First-principles data

- La<sub>3</sub>OS<sub>2</sub> (P-3m1): r²SCAN NN La–O separation 2.66 Å, NN La–S separation 2.91 Å
- CuMnO<sub>3</sub> (copper manganese oxide) (P-1): r²SCAN+U formation energy -1.4 eV/atom
- Ir<sub>5</sub>CuGa<sub>4</sub> intermetallic (P4/mmm): r²SCAN bulk modulus B<sub>0</sub> 247 GPa
- RbYSe<sub>4</sub> (rubidium yttrium selenide) (P4/nbm): r²SCAN+rVV10 effective mass of electrons 0.51 m_0
- LuOsB<sub>2</sub> (lutetium osmium boride) (Pnma): r²SCAN density of electronic states at ε<sub>F</sub> 0.34 per eV per atom
- W<sub>2</sub>C (tungsten carbide) (Pnnm): r²SCAN (remark: metallic, and in good metals electrons carry most of the heat) electronic contribution to the thermal conductivity at 300 K (Wiedemann–Franz law) 33 W/mK, K/G 2.00, longitudinal speed of sound 5.89 km s⁻¹, v<sub>t</sub> 3.22 km s⁻¹, v<sub>m</sub> 3.59 km s⁻¹, Debye temp. 462 K, κ<sub>min</sub> 1.3 W/mK [measured: W2C (phase not stated): Debye temperature = 330 K]
- SrMg<sub>5</sub>Si<sub>3</sub> (strontium magnesium silicide) (Cmcm): r²SCAN density of electronic states at ε<sub>F</sub> 0.040 per eV per atom
- CsTl<sub>2</sub>OsCl<sub>8</sub> (cesium thallium osmium chloride) (P2/m): r²SCAN+rVV10 NN Os–Cl separation 2.30 Å, NN Tl–Cl separation 2.90 Å, NN Cs–Cl separation 3.48 Å
- Ta<sub>4</sub>CN (C2/m): r²SCAN average volume of tantalum atoms by Bader partitioning 15.1 Å³, average volume of carbon atoms by Bader partitioning 10.9 Å³, average volume of nitrogen atoms by Bader partitioning 10.1 Å³
- Ni<sub>5</sub>GeP<sub>2</sub> (Immm): r²SCAN avg. Bader charge (Ni) 0.09 e, avg. Bader charge (Ge) 0.09 e, avg. Bader charge (P) -0.28 e
- HfGa<sub>2</sub>Br<sub>4</sub>Cl<sub>2</sub> (C2/m): r²SCAN+rVV10 average volume of gallium atoms by Bader partitioning 26.7 Å³, average volume of hafnium atoms by Bader partitioning 12.1 Å³, average volume of bromine atoms by Bader partitioning 35.2 Å³, average volume of chlorine atoms by Bader partitioning 30.2 Å³
- L21 AlNbRu<sub>2</sub>: r²SCAN average volume of ruthenium atoms by Bader partitioning 19.9 Å³, average volume of niobium atoms by Bader partitioning 12.2 Å³, average volume of aluminum atoms by Bader partitioning 6.2 Å³
- Ag2MnP2S6 (C2/c): r²SCAN+rVV10 formation energy -0.5 eV/atom
- SrPt<sub>3</sub>Ge (strontium platinum germanide) (I4mm): r²SCAN ρλ along the worst axis 41.6 ×10⁻¹⁶ Ω m²
- AuInSnSe<sub>3</sub> (gold indium tin selenide) (Cmcm): HSE06 calculated lowest direct bandgap 0.79 eV, bandgap calculated with spin–orbit coupling (SOC) 0.61 eV, calculated minimum direct band gap with spin-orbit coupling 0.75 eV
- CrPaCl6 (C2/m): r²SCAN+U+rVV10 intralayer electron effective mass 2.1 m_0, conduction-band density-of-states effective mass 5.9 m_0, effective density of states in the conduction band at 300 K 3.6e+20 cm⁻³, energy distance to the next-lowest conduction band with the same spin orientation 0.47 eV, E<sub>CBM</sub>(opposite spin) − E<sub>CBM</sub> 0.85 eV, m*<sub>DOS</sub>,h 21 m_0
- Zr<sub>2</sub>Ni<sub>6</sub>Al intermetallic (P-3m1): r²SCAN bulk modulus B<sub>0</sub> 178 GPa
- YHfSn intermetallic (P4/nmm): r²SCAN Y 4d electron count per atom (filled states) 2.0, occupied Y 4d band center relative to the Fermi level -1.79 eV, Hf 5d electron count per atom (filled states) 3.0, occupied Hf 5d band center relative to the Fermi level -1.39 eV, Sn 5s electron count per atom (filled states) 1.3, occupied Sn 5s band center relative to the Fermi level -7.72 eV
- CaNi<sub>4</sub>P<sub>2</sub> (calcium nickel phosphide) (R-3m): r²SCAN imaginary part of the interband dielectric function at 3 eV 7.1, imaginary part of the interband dielectric function at 5 eV 6.6
- Cr4OF11 (P2): r²SCAN+U net magnetic moment μ 0.7 μB/atom
- K<sub>2</sub>NpHfO<sub>6</sub> (potassium neptunium hafnium oxide) (Fm-3m): r²SCAN+U average volume of potassium atoms by Bader partitioning 17.0 Å³, average volume of neptunium atoms by Bader partitioning 13.8 Å³, average volume of hafnium atoms by Bader partitioning 10.0 Å³, average volume of oxygen atoms by Bader partitioning 14.3 Å³
- LaMg<sub>6</sub>Ag intermetallic (R-3m): r²SCAN intensity reflection coefficient at 450 nm 67 %, intensity reflection coefficient at 550 nm 77 %, intensity reflection coefficient at 633 nm 75 %, intensity reflection coefficient at 650 nm 74 %
- HfIrPt intermetallic (Cmcm): r²SCAN Hf 5d electron count per atom (filled states) 2.9, occupied Hf 5d band center relative to the Fermi level -3.38 eV, Ir 5d electron count per atom (filled states) 8.0, occupied Ir 5d band center relative to the Fermi level -2.79 eV, Pt 5d electron count per atom (filled states) 8.8, occupied Pt 5d band center relative to the Fermi level -4.13 eV
- MgHgSe2 (I-42d): r²SCAN+rVV10 valence-band separation E<sub>v1</sub> − E<sub>v2</sub> 0.00 eV